BaSr2(AsO4)2 in R-3m / r2SCAN / shear modulus: 42 GPa / Young's modulus: 108 GPa
Ga3OCl4 in P-1 / r2SCAN+rVV10 / volume: 24 Å³ per atom